Computed values

When the band of the Si-N stretch of NH2 bonded to Si (2 modes per cell) at the reacting site before the step N-H* + SiMe3Cl → N-SiMe2Cl* + CH4 on β-Si₃N₄(0001) with 6.0 NH₂/nm² and 6.0 NH/nm² (1.5 nm² surface cell) is calculated with rev-vdW-DF2 (remark: not checked against measurements), the IR intensity per cell with the field normal to the surface is 39 km/mol.
We ran r²SCAN+rVV10 on the band of the O-H stretch of weakly hydrogen-bonded OH bonded to Si (one mode per cell) at the reacting site after the step Hf-O-H* + SiMe3(NMe2) → Hf-O-SiMe3* + HNMe2 (earlier: HfCl4 binds at O-H and loses Cl as HCl, then H2O replaces the grafted group's Cl with OH, releasing HCl (three times)) on α-cristobalite SiO2(101) with 4.9 single silanols per nm² (1.6 nm² cell) (remark: not checked against measurements; the product may have lower forms) and found that its IR intensity per cell with the field normal to the surface is 74 km/mol.
When the band of the Hf-F stretch of F bonded to two Hf (3 modes per cell) on a-HfO₂ surface at a coverage of 6.7 F atoms per nm² (1.2 nm² surface cell) is calculated with GGA-PBEsol (remark: not checked against measurements; one small patch, and a learned potential made the glass; less sure, as it couples to atoms that were held), the IR intensity per cell with the field normal to the surface is 55 km/mol.
When the band of the C-H stretch of CH2 bonded to C and three Ru (the lower in wavenumber of 2 such; one mode per cell) at the reacting site after the step ZnEt* → Zn* + Et* (earlier: ZnEt2 dissociates at its bond to Et) on clean Ru(0001) surface (1.0 nm² surface cell) is calculated with r²SCAN+rVV10 (remark: not checked against measurements; the product may have lower forms), the IR intensity per cell with the field normal to the surface is 1.5 km/mol.
We ran rev-vdW-DF2 on the band of the antisymmetric Si-C stretch of CH3 bonded to Si (mixed with the rock of CH3 bonded to Si; 2 modes per cell) at the reacting site after the step N-H* + SiMe3(NMe2) → N-SiMe3* + HNMe2 on GaN(101̄0) slab with a single H adsorbed on every top-layer N and a single NH₂ on every top-layer Ga (1.0 nm² surface cell) (remark: not checked against measurements; the product may have lower forms) and found that its IR intensity per cell with the field normal to the surface is 1.9 km/mol.
We ran GGA-PBEsol on the band of the rock of CH3 bonded to Si (mixed with the antisymmetric Si-C stretch of CH3 bonded to Si; the 3rd highest in wavenumber of 3 such; 2 modes per cell) at the reacting site after the step Si-H* + SiMe3Cl → Si-SiMe3* + HCl on Si(100)-(2×1)-H phase with all dimers doubly occupied as H–Si–Si–H (1.2 nm² surface cell) (remark: not checked against measurements; the product may have lower forms; rough, from few k-points) and found that its in-plane infrared intensity I_x + I_y per cell is 9.7 km/mol.
When the band of the bend of OH bonded to Ga (the lower in wavenumber of 2 such; one mode per cell) at the reacting site after the step O-ZrCl3* + H2O → O-ZrCl2(OH)* + HCl (earlier: ZrCl4 binds at O-H and loses Cl as HCl) on a-InGaZnO₄ surface at a coverage of 6.9 OH/nm² (1.2 nm² surface cell) is calculated with GGA-PBEsol (remark: not checked against measurements; one small patch, and a learned potential made the glass; other bonds also changed, which the equation doesn't show; the product may have lower forms), the IR intensity per cell with the field normal to the surface is 15 km/mol.